First-principles data

- Li2GeF6 (P321): r²SCAN ε_s 6
- rhombohedral rubidium hexafluorotantalate (R-3m): AM05 (remark: doubtful: it includes the strain energy of another functional's geometry) formation energy per atom -3.2 eV/atom
- orthorhombic Ru3Ga2B2 (Cmmm), uniaxial [001] strain of +1.2%: r²SCAN longest center-to-vertex distance in the Ru coordination polyhedron 2.550 Å, average strain perpendicular to the loading direction -0.382 %
- tetragonal MgFeRh4Al2 (P4/mmm): GGA-PBEsol formation energy per atom -0.7 eV/atom
- monoclinic CdZn4Se3Te2 (Cm), biaxial ε_∥ = -0.8%, (001) plane: SevenNet-0 (machine-learned potential) E(ε) − E(0) 0.636 meV atom⁻¹, mean in-plane stress σ_∥ (positive = tensile) -0.473 GPa
- rhombohedral Cu3AuSn6 (R-3m), uniaxial [0001] strain of -1%: r²SCAN volume 21 Å³/atom
- tetragonal FeNi5Al2 (I4/mmm): r²SCAN total magnetic moment per atom 0.5 μB per atom
- trigonal W2TiS2Se4 (P3m1): GGA-PBEsol (remark: doubtful: it includes the strain energy of another functional's geometry) formation energy per atom -0.8 eV/atom